HSE06 ΔSCF on r²SCAN+rVV10 geometries gives a C atom (in C10H18HfNO; bonded to 3 H and C; one of 2 alike) of the adsorbed product of the step O-Hf(C5H5)(NMe2)2* + iPrOH → O-Hf(C5H5)(NMe2)(OiPr)* + HNMe2 (earlier: HfCp(NMe2)3 binds at O-H and loses NMe2 as HNMe2) on α-cristobalite SiO2(101) with 4.9 single silanols per nm² (coverage 0.61 per nm²) (remark: not checked against measurements; the product may have lower forms) a core-level C 1s binding-energy shift (relative to C bonded to 3 H and C in gaseous iPrOH) of -0.52 eV.